{"formula": "cubic Cs3AlF6", "sg": "Fm-3m", "case": "+2% uniaxial strain along [111], other dimensions held", "xc": "r²SCAN", "m_e* [m_0]": 0.44}